Relaxed structures from a DFT study of a Ga vacancy near the interface of SiO2 on the polar faces of GaN

They can include metastable forms and reference structures, such as a clean host or a free molecule. Learned potentials proposed many of the starting structures, and made any amorphous part.

A periodic cell (Ga78H6N75O73Si33, charge +1), relaxed in r2SCAN:
265
Lattice="11.4786 0 0 -0.4415 11.4701 0 0.483 -0.349 25.1699" pbc="T T T"
N 2.299 8.844 0.436
N 8.453 7.195 0.513
N 4.59 11.107 0.61
N 9.374 4.173 0.704
N 6.243 4.871 0.749
N 3.219 5.726 0.715
N 0.112 6.475 0.715
N 5.405 8.004 0.689
N 1.883 0.454 0.847
N 1.003 3.459 0.848
N 10.702 9.557 0.83
N 10.306 1.179 0.914
N 7.191 1.915 0.907
N 7.714 10.346 0.851
N 4.106 2.712 0.968
Ga 4.068 9.34 1.218
Ga 3.712 0.873 1.349
Ga 8.008 5.424 1.265
Ga 1.876 7.056 1.257
Ga 10.247 7.728 1.251
Ga 7.191 8.54 1.326
Ga 1.022 10.082 1.314
Ga 6.752 0.103 1.392
Ga 8.97 2.422 1.441
Ga 2.757 3.987 1.428
Ga 11.117 4.732 1.355
Ga 4.993 6.195 1.37
Ga 0.557 1.694 1.499
Ga 5.875 3.177 1.528
Ga 9.445 10.88 1.5
N 1.893 7.037 3.243
N 10.243 7.766 3.247
N 4.088 9.307 3.227
N 3.673 0.876 3.336
N 11.14 4.711 3.318
N 8.053 5.484 3.259
N 4.982 6.246 3.315
N 7.183 8.525 3.285
N 1.013 10.06 3.282
N 6.748 0.105 3.359
N 0.574 1.663 3.424
N 8.943 2.422 3.4
N 5.864 3.176 3.446
N 2.759 3.964 3.365
N 9.405 10.832 3.429
Ga 3.209 5.759 3.934
Ga 0.116 6.511 3.89
Ga 8.499 7.249 3.932
Ga 5.41 8.038 3.926
Ga 2.343 8.805 3.921
Ga 10.734 9.53 3.944
Ga 1.906 0.365 3.961
Ga 10.28 1.154 4.027
Ga 7.183 1.883 4.017
Ga 4.075 2.667 3.996
Ga 0.993 3.461 3.988
Ga 9.368 4.228 3.956
Ga 6.31 4.985 3.975
Ga 7.626 10.297 3.983
Ga 4.538 11.068 3.964
N 1.89 0.366 5.923
N 0.991 3.442 5.924
N 9.364 4.225 5.915
N 6.302 4.985 5.928
N 3.224 5.746 5.882
N 0.126 6.505 5.868
N 8.501 7.259 5.904
N 5.428 8.036 5.91
N 2.347 8.816 5.888
N 10.736 9.546 5.909
N 4.546 11.077 5.94
N 10.277 1.136 5.987
N 7.167 1.887 5.967
N 4.069 2.677 5.952
N 7.624 10.292 5.959
Ga 8.935 2.434 6.533
Ga 5.849 3.201 6.543
Ga 2.744 3.982 6.542
Ga 11.144 4.715 6.509
Ga 1.908 7.023 6.486
Ga 10.27 7.771 6.518
Ga 6.751 0.101 6.589
Ga 3.647 0.878 6.552
Ga 0.588 1.655 6.558
Ga 8.051 5.495 6.581
Ga 4.975 6.254 6.562
Ga 7.189 8.51 6.598
Ga 4.107 9.294 6.573
Ga 1.011 10.064 6.562
Ga 9.399 10.795 6.558
N 1.941 7.029 8.415
N 3.639 0.885 8.515
N 0.588 1.646 8.528
N 8.918 2.429 8.471
N 5.836 3.208 8.496
N 2.711 3.996 8.487
N 11.137 4.694 8.457
N 4.981 6.248 8.519
N 10.282 7.778 8.472
N 4.122 9.303 8.544
N 1.004 10.077 8.546
N 9.396 10.778 8.545
N 6.771 0.096 8.596
N 8.036 5.485 8.56
N 7.219 8.489 8.609
Ga 10.255 1.146 9.011
Ga 4.038 2.717 9.05
Ga 0.181 6.494 8.966
Ga 7.157 1.943 9.114
Ga 9.378 4.199 9.104
Ga 2.328 8.777 9.129
Ga 4.523 11.104 9.136
Ga 1.897 0.377 9.212
Ga 0.973 3.447 9.16
Ga 6.253 4.975 9.209
Ga 3.214 5.758 9.178
Ga 5.439 7.991 9.248
Ga 10.744 9.524 9.191
Ga 7.651 10.261 9.188
Ga 8.571 7.225 9.262
N 0.222 6.509 10.831
N 10.21 1.163 10.905
N 3.964 2.762 10.937
N 7.113 2 11.069
N 9.362 4.192 11.054
N 3.208 5.755 11.105
N 2.322 8.798 11.076
N 0.885 3.432 11.189
N 6.207 4.977 11.226
N 5.371 8.019 11.175
N 10.742 9.46 11.247
N 4.493 11.144 11.151
N 1.896 0.393 11.273
N 7.677 10.356 11.363
Ga 10.196 7.516 11.473
Ga 4.093 9.301 11.475
Ga 11.11 4.849 11.59
Ga 6.66 0.29 11.727
Ga 3.689 1.062 11.735
Ga 0.45 1.608 11.684
Ga 8.913 2.415 11.655
Ga 5.676 3.158 11.722
Ga 8.003 5.38 11.729
Ga 2.702 4.013 11.795
Ga 1.865 6.997 11.78
Ga 9.679 10.944 11.755
Ga 1.083 10.005 11.917
Ga 4.912 6.321 11.955
N 7.514 9.209 12.025
O 10.605 6.059 13.009
O 11.051 0.408 13.218
O 4.832 2.107 13.209
H 2.668 3.915 13.317
H 1.66 6.938 13.29
O 7.353 9.306 13.344
O 9.025 2.086 13.432
O 6.704 0.244 13.496
O 8.142 5.493 13.502
O 1.459 9.811 13.668
O 4.828 6.359 13.787
Si 9.581 5.66 14.214
Si 9.917 1.046 14.261
Si 7.077 10.707 14.388
O 8.576 11.209 14.722
Si 4.931 2.483 14.816
O 3.224 8.133 14.839
O 6.068 3.662 14.866
O 10.052 4.311 14.95
Si 2.391 9.516 14.934
O 3.539 10.688 14.958
Si 3.964 6.715 15.102
O 3.487 2.985 15.336
O 2.824 5.566 15.333
O 9.624 6.902 15.251
O 10.626 1.775 15.497
O 0.947 3.657 15.648
O 6.115 10.322 15.611
O 5.39 1.251 15.758
Si 10.876 3.328 15.939
Si 2.477 4.108 15.931
O 7.414 5.844 16.014
Si 4.715 11.13 15.979
Si 6.78 4.334 16.166
O 1.555 9.542 16.302
Si 8.538 6.969 16.442
O 4.82 6.849 16.516
O 8.187 8.549 16.641
O 7.885 3.292 16.711
O 10.514 9.874 16.851
O 5.615 4.492 17.282
O 10.335 3.455 17.471
O 2.592 4.154 17.517
Si 0.509 9.58 17.511
Si 9.035 9.663 17.492
O 4.292 10.789 17.489
O 8.125 10.995 17.663
Si 5.274 5.988 17.839
O 9.134 6.498 17.866
Si 8.812 3.241 18.052
O 0.521 8.152 18.294
O 0.938 10.781 18.528
O 6.612 6.482 18.659
O 8.614 1.843 18.817
Si 2.76 4.891 18.928
O 4.059 5.869 18.89
Si 4.912 -0.177 19.03
Si 8.041 0.343 18.988
O 9.38 9.209 19.011
O 6.45 0.299 19.138
O 8.324 4.396 19.085
Si 8.136 6.009 19.059
O 1.468 5.808 19.25
O 4.011 1.151 19.262
Si 0.994 7.313 19.607
O 2.971 3.668 19.941
O 4.067 10.042 20.002
Si 1.226 -0.124 20.052
O 1.657 1.427 20.236
O 2.263 8.087 20.234
Si 3.149 2.103 20.27
O 8.183 11.108 20.329
Si 9.453 10.116 20.365
O 8.597 6.652 20.454
O 10.732 11.094 20.482
O 11.231 7.157 20.656
Si 2.897 9.397 20.944
O 1.739 10.522 21.057
Si 9.771 7.38 21.307
O 9.479 8.967 21.484
O 3.964 2.172 21.66
O 5.352 0.021 22.329
O 3.256 8.932 22.465
Si 4.832 1.459 22.802
O 9.661 6.75 22.82
O 5.732 8.947 23.409
O 4.923 4.459 23.5
O 11.059 4.577 23.543
O 1.135 7.629 23.497
O 6.045 2.22 23.575
O 9.773 2.212 23.621
O 8.363 4.405 23.635
O 2.327 5.021 23.559
O 1.115 1.175 23.731
O 6.971 6.547 23.654
O 7.788 -0.259 23.808
O 4.271 6.898 23.799
O 8.317 8.621 23.835
Si 2.296 8.688 23.772
O 9.912 10.635 23.832
Ga 5.601 10.687 23.78
O 3.697 1.016 23.945
Ga 0.764 5.883 23.92
Si 8.526 7.034 23.94
O 1.636 10.182 23.871
Si 9.789 3.752 24.046
Ga 6.604 3.987 23.964
Ga 10.851 0.878 24.105
Si 3.776 5.367 24.085
Si 5.733 7.544 24.085
Si 8.444 10.155 24.247
Si 2.308 0.263 24.253
H 7.646 1.532 25.05
H 1.495 3.052 24.994
H 11.126 9.333 24.984
H 4.675 2.384 25.123

A periodic cell (Ga78H6N75O73Si33, charge +1), relaxed in r2SCAN:
265
Lattice="11.4786 0 0 -0.4415 11.4701 0 0.483 -0.349 25.1699" pbc="T T T"
N 2.297 8.852 0.433
N 8.448 7.203 0.515
N 4.585 11.114 0.619
N 9.368 4.181 0.708
N 6.236 4.877 0.747
N 3.208 5.732 0.72
N 0.105 6.486 0.717
N 5.399 8.007 0.696
N 1.883 0.466 0.838
N 10.7 9.567 0.831
N 10.301 1.187 0.916
N 7.188 1.921 0.906
N 0.995 3.467 0.851
N 7.711 10.351 0.854
N 4.097 2.718 0.964
Ga 4.061 9.346 1.221
Ga 8 5.433 1.263
Ga 1.868 7.068 1.257
Ga 10.241 7.74 1.255
Ga 7.186 8.546 1.33
Ga 1.021 10.093 1.31
Ga 6.75 0.111 1.396
Ga 3.707 0.881 1.357
Ga 8.966 2.43 1.445
Ga 2.749 3.993 1.432
Ga 11.11 4.743 1.356
Ga 4.983 6.199 1.37
Ga 0.553 1.7 1.501
Ga 5.867 3.181 1.522
Ga 9.442 10.888 1.503
N 1.882 7.052 3.247
N 4.077 9.32 3.231
N 3.663 0.887 3.341
N 11.132 4.726 3.32
N 8.045 5.497 3.259
N 4.969 6.256 3.314
N 10.235 7.782 3.253
N 7.173 8.538 3.29
N 1.003 10.074 3.284
N 6.74 0.117 3.361
N 0.565 1.674 3.428
N 8.937 2.432 3.405
N 5.854 3.183 3.441
N 2.749 3.975 3.369
N 9.398 10.844 3.431
Ga 3.195 5.772 3.937
Ga 0.105 6.526 3.896
Ga 8.49 7.263 3.937
Ga 5.397 8.049 3.922
Ga 2.331 8.819 3.928
Ga 1.896 0.376 3.971
Ga 10.273 1.163 4.038
Ga 7.175 1.895 4.022
Ga 4.065 2.678 3.998
Ga 0.981 3.473 3.993
Ga 9.361 4.24 3.956
Ga 6.298 4.994 3.966
Ga 10.725 9.546 3.956
Ga 7.62 10.313 3.986
Ga 4.532 11.081 3.969
N 1.88 0.38 5.933
N 0.973 3.458 5.93
N 9.357 4.241 5.912
N 6.284 4.997 5.912
N 3.203 5.764 5.888
N 0.111 6.527 5.876
N 8.486 7.28 5.912
N 5.407 8.05 5.906
N 2.33 8.835 5.899
N 10.723 9.569 5.924
N 4.54 11.095 5.946
N 10.266 1.145 5.998
N 7.158 1.903 5.971
N 4.056 2.691 5.953
N 7.615 10.318 5.958
Ga 8.928 2.451 6.539
Ga 5.836 3.216 6.543
Ga 2.728 3.995 6.545
Ga 11.131 4.738 6.523
Ga 1.889 7.043 6.501
Ga 10.258 7.795 6.533
Ga 6.746 0.119 6.607
Ga 3.637 0.892 6.561
Ga 0.576 1.669 6.572
Ga 8.03 5.502 6.568
Ga 4.961 6.262 6.55
Ga 7.165 8.543 6.581
Ga 4.093 9.316 6.573
Ga 0.996 10.083 6.586
Ga 9.381 10.809 6.592
N 1.917 7.056 8.437
N 3.633 0.898 8.521
N 0.581 1.662 8.535
N 8.919 2.454 8.47
N 5.821 3.225 8.49
N 2.693 4.009 8.488
N 11.128 4.728 8.472
N 8.006 5.491 8.526
N 4.96 6.249 8.508
N 10.257 7.808 8.488
N 4.11 9.329 8.548
N 6.771 0.118 8.616
N 7.169 8.531 8.578
N 0.991 10.095 8.574
N 9.371 10.785 8.594
Ga 10.247 1.167 9.044
Ga 0.147 6.529 9.002
Ga 7.158 1.978 9.12
Ga 4.029 2.733 9.053
Ga 9.361 4.232 9.114
Ga 1.893 0.402 9.236
Ga 0.955 3.463 9.176
Ga 6.243 4.982 9.221
Ga 3.193 5.768 9.168
Ga 8.51 7.254 9.181
Ga 5.41 7.995 9.206
Ga 2.325 8.804 9.152
Ga 10.732 9.539 9.245
Ga 4.524 11.133 9.156
Ga 7.624 10.27 9.274
N 10.22 1.193 10.919
N 3.96 2.784 10.934
N 0.236 6.548 10.873
N 9.361 4.232 11.046
N 7.121 2.079 11.054
N 3.187 5.769 11.098
N 8.648 7.112 11.07
N 5.274 7.961 11.128
N 2.372 8.833 11.104
N 0.879 3.457 11.198
N 6.191 4.98 11.245
N 4.528 11.185 11.174
N 1.921 0.43 11.285
N 10.794 9.507 11.302
Ga 4.145 9.368 11.515
Ga 11.094 4.874 11.608
N 7.743 10.517 11.586
Ga 6.722 0.352 11.718
Ga 0.439 1.619 11.723
Ga 8.919 2.459 11.671
Ga 5.673 3.176 11.73
Ga 10.348 7.622 11.713
Ga 3.709 1.094 11.767
Ga 2.693 4.011 11.8
Ga 7.983 5.472 11.78
Ga 1.901 7.041 11.804
Ga 9.617 10.957 11.81
Ga 1.109 10.069 11.943
Ga 4.908 6.284 11.977
O 7.302 9.686 12.785
O 10.639 6.056 13.071
O 11.135 0.471 13.215
O 4.779 2.122 13.204
H 2.68 3.946 13.323
H 1.676 6.959 13.308
O 9.161 2.192 13.44
O 6.796 0.541 13.497
O 8.198 5.267 13.553
O 1.448 9.769 13.684
O 4.827 6.362 13.797
Si 7.109 10.77 14.136
Si 9.967 1.069 14.25
Si 9.6 5.6 14.257
O 8.624 11.199 14.577
Si 4.951 2.435 14.82
O 6.077 3.62 14.88
O 3.193 8.088 14.879
Si 2.391 9.489 14.947
O 3.558 10.637 14.924
O 10.145 4.329 15.059
Si 3.952 6.678 15.122
O 9.57 6.898 15.23
O 2.826 5.508 15.307
O 6.155 10.261 15.346
O 3.517 2.933 15.366
O 10.613 1.734 15.557
O 5.414 1.19 15.738
O 0.991 3.549 15.694
Si 2.505 4.056 15.941
Si 4.8 11.053 15.886
Si 10.914 3.275 16.005
O 7.377 5.835 16.018
Si 6.789 4.307 16.173
O 1.555 9.549 16.313
Si 8.509 6.949 16.443
O 4.8 6.799 16.535
O 7.924 3.299 16.722
O 8.154 8.521 16.67
O 10.494 9.836 16.83
O 5.628 4.451 17.301
O 4.446 10.695 17.42
O 10.372 3.407 17.537
O 2.632 4.161 17.519
Si 0.485 9.552 17.503
Si 9.015 9.644 17.486
O 8.097 10.972 17.656
Si 5.282 5.947 17.857
O 9.131 6.458 17.853
Si 8.832 3.221 18.076
O 0.514 8.117 18.278
O 0.9 10.749 18.526
O 6.62 6.452 18.668
O 8.609 1.82 18.826
Si 2.776 4.873 18.94
O 4.081 5.844 18.925
Si 4.93 -0.219 18.96
Si 8.031 0.324 18.988
O 9.392 9.208 19.006
O 8.341 4.372 19.114
Si 8.146 5.983 19.062
O 6.443 0.3 19.161
O 3.986 1.095 19.154
O 1.478 5.783 19.258
Si 0.994 7.29 19.596
O 2.979 3.628 19.925
Si 1.217 -0.146 20.046
O 4.057 10.022 19.953
O 1.669 1.399 20.212
Si 3.169 2.054 20.204
O 2.265 8.069 20.212
O 8.176 11.087 20.328
O 8.607 6.644 20.45
Si 9.455 10.108 20.364
O 10.726 11.093 20.5
O 11.238 7.142 20.656
Si 2.9 9.38 20.916
O 1.738 10.498 21.042
Si 9.777 7.371 21.304
O 9.486 8.957 21.482
O 4.019 2.111 21.574
O 5.348 -0.011 22.345
O 3.257 8.915 22.442
Si 4.841 1.446 22.773
O 9.661 6.749 22.823
O 5.726 8.946 23.422
O 6.053 2.218 23.54
O 4.905 4.441 23.515
O 1.128 7.643 23.499
O 9.765 2.216 23.627
O 8.357 4.408 23.638
O 11.055 4.581 23.55
O 2.316 5.03 23.562
O 1.107 1.182 23.73
O 6.969 6.549 23.658
O 7.786 -0.253 23.817
O 4.273 6.892 23.799
O 8.313 8.626 23.834
Si 2.299 8.697 23.756
O 9.911 10.638 23.836
Ga 5.602 10.683 23.801
O 3.685 1.055 23.915
Ga 0.754 5.896 23.919
Si 8.524 7.04 23.94
O 1.66 10.198 23.858
Si 9.784 3.757 24.05
Ga 6.598 3.984 23.956
Ga 10.846 0.883 24.106
Si 3.766 5.366 24.09
Si 5.73 7.543 24.092
Si 2.312 0.28 24.241
Si 8.442 10.159 24.25
H 7.649 1.535 25.049
H 1.486 3.062 24.997
H 11.122 9.342 24.984
H 4.65 2.386 25.117

A periodic cell (Ga78H6N75O73Si33, charge +1), relaxed in r2SCAN:
265
Lattice="11.4786 0 0 -0.4415 11.4701 0 0.483 -0.349 25.1699" pbc="T T T"
N 2.303 8.857 0.428
N 8.456 7.209 0.514
N 4.592 11.123 0.616
N 9.378 4.185 0.707
N 6.245 4.882 0.746
N 3.215 5.737 0.72
N 0.111 6.49 0.717
N 5.408 8.014 0.693
N 1.892 0.476 0.837
N 1.004 3.474 0.85
N 10.707 9.574 0.827
N 10.31 1.192 0.915
N 7.197 1.927 0.904
N 7.718 10.357 0.85
N 4.106 2.725 0.963
Ga 4.068 9.354 1.213
Ga 8.012 5.437 1.262
Ga 1.874 7.073 1.254
Ga 10.249 7.746 1.254
Ga 7.196 8.552 1.327
Ga 1.028 10.102 1.305
Ga 6.758 0.117 1.394
Ga 3.716 0.889 1.359
Ga 8.975 2.436 1.446
Ga 2.757 3.998 1.432
Ga 11.119 4.747 1.359
Ga 4.993 6.204 1.367
Ga 0.561 1.709 1.501
Ga 5.875 3.185 1.52
Ga 9.45 10.895 1.501
N 1.888 7.061 3.242
N 10.242 7.788 3.249
N 4.084 9.332 3.222
N 3.672 0.901 3.345
N 11.145 4.731 3.322
N 8.062 5.504 3.255
N 4.981 6.263 3.313
N 7.185 8.544 3.285
N 1.008 10.087 3.277
N 6.749 0.124 3.36
N 0.573 1.688 3.43
N 8.947 2.441 3.406
N 5.861 3.186 3.44
N 2.759 3.983 3.37
N 9.405 10.853 3.429
Ga 3.202 5.781 3.927
Ga 0.11 6.534 3.894
Ga 8.5 7.269 3.941
Ga 5.408 8.062 3.909
Ga 2.336 8.832 3.914
Ga 1.903 0.389 3.966
Ga 10.282 1.171 4.037
Ga 7.186 1.902 4.02
Ga 4.074 2.692 4.007
Ga 0.995 3.484 4.003
Ga 9.375 4.248 3.961
Ga 6.318 4.997 3.953
Ga 10.73 9.552 3.95
Ga 7.628 10.318 3.983
Ga 4.54 11.091 3.963
N 1.888 0.4 5.928
N 0.998 3.474 5.949
N 9.378 4.248 5.917
N 6.315 4.995 5.894
N 3.212 5.779 5.879
N 0.116 6.534 5.87
N 8.496 7.287 5.916
N 5.417 8.068 5.89
N 2.331 8.853 5.881
N 10.724 9.574 5.914
N 4.546 11.109 5.942
N 10.281 1.153 5.999
N 7.171 1.911 5.971
N 4.065 2.713 5.974
N 7.622 10.321 5.955
Ga 8.944 2.46 6.541
Ga 5.857 3.228 6.544
Ga 11.147 4.751 6.534
Ga 4.992 6.265 6.489
Ga 1.89 7.062 6.478
Ga 10.268 7.8 6.546
Ga 6.757 0.125 6.597
Ga 3.643 0.905 6.557
Ga 0.586 1.684 6.576
Ga 2.745 4.027 6.564
Ga 8.053 5.509 6.582
Ga 7.176 8.545 6.589
Ga 4.092 9.325 6.55
Ga 0.992 10.101 6.564
Ga 9.388 10.815 6.586
N 5.023 6.239 8.422
N 1.921 7.086 8.408
N 3.638 0.916 8.526
N 0.594 1.69 8.549
N 8.935 2.457 8.47
N 5.841 3.235 8.501
N 11.156 4.736 8.489
N 8.036 5.492 8.535
N 10.276 7.81 8.494
N 4.095 9.333 8.532
N 0.97 10.135 8.54
N 6.775 0.124 8.603
N 2.727 4.076 8.556
N 7.162 8.529 8.598
N 9.365 10.792 8.581
Ga 10.252 1.166 9.042
Ga 4.051 2.749 9.035
Ga 0.17 6.54 9.024
Ga 7.178 1.975 9.109
Ga 9.387 4.232 9.131
Ga 3.268 5.881 9.105
Ga 5.397 7.977 9.12
Ga 2.283 8.843 9.115
Ga 4.535 11.13 9.121
Ga 1.892 0.414 9.231
Ga 0.977 3.483 9.186
Ga 6.281 4.997 9.217
Ga 8.533 7.255 9.243
Ga 10.724 9.548 9.237
Ga 7.622 10.265 9.261
N 10.217 1.152 10.919
N 3.994 2.766 10.931
N 0.341 6.521 10.899
N 7.14 2.048 11.046
N 3.631 6.503 10.964
N 4.79 7.651 10.995
N 9.43 4.182 11.055
N 8.642 7.162 11.105
N 2.239 8.95 11.057
N 4.546 11.127 11.153
N 1.925 0.45 11.296
N 0.927 3.424 11.274
N 6.275 4.946 11.275
N 10.767 9.51 11.278
Ga 4.013 9.336 11.439
Ga 11.134 4.873 11.642
Ga 10.354 7.593 11.644
N 7.702 10.492 11.581
Ga 6.73 0.329 11.71
Ga 3.733 1.026 11.746
Ga 0.41 1.571 11.736
Ga 8.948 2.444 11.666
Ga 5.733 3.15 11.725
Ga 8.117 5.482 11.744
Ga 1.95 7.16 11.783
Ga 9.573 10.911 11.794
Ga 2.695 3.775 11.863
Ga 1.027 10.108 11.954
Ga 5.147 6.174 12.199
O 7.211 9.669 12.78
H 2.999 4.659 13.06
O 10.702 5.988 13.116
O 11.121 0.42 13.219
O 4.738 2.127 13.187
H 1.866 6.889 13.276
O 9.154 2.153 13.439
O 6.751 0.544 13.495
O 8.212 5.257 13.539
O 1.424 9.709 13.672
O 4.924 6.397 13.954
Si 7.058 10.762 14.129
Si 9.952 1.028 14.249
Si 9.609 5.565 14.259
O 8.582 11.171 14.567
Si 4.91 2.434 14.809
O 6.037 3.614 14.887
O 3.191 8.096 14.941
O 3.505 10.649 14.91
Si 2.354 9.484 14.951
O 10.092 4.281 15.09
Si 3.947 6.698 15.217
O 9.569 6.855 15.246
O 3.443 2.951 15.257
O 2.82 5.512 15.308
O 6.102 10.268 15.346
O 10.62 1.695 15.549
O 5.343 1.196 15.743
O 0.96 3.57 15.719
Si 2.481 4.058 15.944
Si 4.745 11.054 15.881
Si 10.884 3.238 16.016
O 7.344 5.816 16.024
Si 6.764 4.29 16.184
O 1.51 9.557 16.309
Si 8.494 6.913 16.443
O 4.747 6.798 16.648
O 7.89 3.272 16.732
O 8.125 8.483 16.664
O 10.45 9.822 16.83
O 5.605 4.43 17.314
O 4.385 10.69 17.411
O 2.689 4.126 17.511
Si 0.443 9.552 17.501
Si 8.972 9.614 17.482
O 10.345 3.343 17.55
O 8.043 10.935 17.654
Si 5.264 5.904 17.928
O 9.106 6.423 17.858
Si 8.802 3.178 18.085
O 0.49 8.121 18.282
O 0.853 10.756 18.519
O 6.608 6.406 18.719
O 8.567 1.778 18.831
Si 2.747 4.831 18.949
Si 4.875 -0.23 18.953
Si 7.98 0.285 18.988
O 4.077 5.764 19.008
O 9.349 9.175 19
O 3.934 1.085 19.148
O 8.331 4.332 19.127
Si 8.142 5.943 19.08
O 6.391 0.28 19.151
O 1.446 5.76 19.185
Si 0.983 7.264 19.575
O 2.863 3.583 19.937
O 4.002 10.015 19.946
Si 1.166 -0.19 20.057
Si 3.129 2.022 20.226
O 2.282 7.999 20.188
O 1.648 1.336 20.282
O 8.114 11.036 20.326
Si 9.409 10.077 20.357
O 8.62 6.6 20.463
O 10.663 11.084 20.483
O 11.244 7.116 20.654
Si 2.865 9.33 20.903
O 1.649 10.388 21.028
Si 9.784 7.345 21.307
O 9.477 8.928 21.474
O 4.029 2.116 21.561
O 5.335 -0.011 22.346
O 3.246 8.886 22.426
Si 4.849 1.453 22.769
O 9.674 6.744 22.833
O 5.725 8.952 23.419
O 6.068 2.22 23.527
O 4.909 4.439 23.518
O 11.066 4.58 23.547
O 1.118 7.654 23.508
O 9.771 2.219 23.626
O 8.365 4.411 23.638
O 2.322 5.044 23.559
O 1.113 1.184 23.727
O 6.978 6.554 23.656
O 7.793 -0.251 23.809
O 4.284 6.894 23.799
O 8.32 8.629 23.831
Si 2.302 8.698 23.754
O 1.692 10.212 23.849
O 9.917 10.642 23.83
Ga 5.607 10.691 23.796
O 3.688 1.085 23.913
Ga 0.756 5.901 23.921
Si 8.531 7.043 23.943
Si 9.792 3.759 24.048
Ga 6.604 3.984 23.954
Ga 10.852 0.886 24.106
Si 3.773 5.37 24.09
Si 5.738 7.548 24.09
Si 2.324 0.294 24.241
Si 8.449 10.162 24.247
H 7.659 1.541 25.047
H 1.495 3.07 24.995
H 11.126 9.346 24.98
H 4.653 2.392 25.116
